First-principles data

r2SCAN predicts that orthorhombic YGe (Cmcm) has a formation enthalpy of -0.92 eV per atom.
r2SCAN gives KSr2NClF (P3m1) a formation enthalpy of -2.09 eV per atom.
r2SCAN gives Zn2(C2H8N2)(HPO3)2 (P21/c) a formation enthalpy of -1.00 eV per atom.
r2SCAN predicts that orthorhombic Ti3CN2 (Immm) has a formation enthalpy of -1.66 eV per atom.
r2SCAN+rVV10 gives orthorhombic PbGaF7 (Imma) a formation enthalpy of -2.42 eV per atom.
PBEsol predicts that cubic HfZr3N4 (Pm-3m) has a formation enthalpy of -1.92 eV per atom.
r2SCAN+rVV10 predicts that tetragonal Cu2CdSiSe4 (P-42m) has a formation enthalpy of -0.42 eV per atom.
r2SCAN predicts that Heusler Co2HfSn (Fm-3m) has a formation enthalpy of -0.40 eV per atom.
r2SCAN+rVV10 predicts that monoclinic K3TlPt2Te4 (C2) has a formation enthalpy of -0.79 eV per atom.
r2SCAN+rVV10 predicts that orthorhombic Ba2(PO4)I (Pbcm) has a formation enthalpy of -3.01 eV per atom.
r2SCAN predicts that rhombohedral Y2Bi12SnRuO24 (R-3) has a formation enthalpy of -1.58 eV per atom.
When CdTe (F-43m) is measured, the formation enthalpy is -23.5 kcal/mol (298 K). r2SCAN gives cadmium telluride a formation enthalpy of -0.57 eV per atom.
r2SCAN gives orthorhombic Ti2CuZnGe2 (Pmn21) a formation enthalpy of -0.41 eV per atom.
r2SCAN gives cubic LaInPb6 (Fm-3m) a formation enthalpy of -0.24 eV per atom.
r2SCAN gives monoclinic Sr4Sn2RuO10 (P21/c) a formation enthalpy of -2.41 eV per atom.
r2SCAN predicts that tetragonal LaIrPO (P4/nmm) has a formation enthalpy of -2.19 eV per atom.